formula & theory & shortest distance across [Å] & interface dipole [eV] \\
\hline
film of β-Ta$_{2}$N(10-10) on cubic BeS(110) & r²SCAN+rVV10 & 1.67 & -0.341 \\
film of tetragonal NbAs(001) on hexagonal ZnO(11-20) & r²SCAN+rVV10 & 2.21 & -0.385 \\